Ti4SnC2Se in P-6m2 (at 10 GPa) was studied in r2SCAN, where its change in volume equals -5.559 %.
Within PBEsol, YFeB in P4/nmm (pressure: 16 GPa) is found to have a change in volume of -18.42 %.
α-KrF2 in I4/mmm (at 1.5 GPa) was studied in HSE06+D3, where its change in volume equals -11.00 %.
Within HSE06, TlLi2BiCl6 in R-3 (pressure: 1 GPa) is found to have a change in volume of -5.547 %.
CoPt4Ni3 in I4/mmm (pressure: 1.5 GPa) was studied in PBEsol, where its change in volume equals -0.584 %.
Within HSE06+D3, CS2 in P42/mnm (at 1.5 GPa) is found to have a change in volume of -21.28 %.
Within r2SCAN, Sr2Pt4SnGeSi2 in P-4m2 (pressure: 16 GPa) is found to have a change in volume of -10.03 %.
Within r2SCAN, Ta4Re in I4/m (pressure: 5 GPa) is found to have a change in volume of -2.040 %.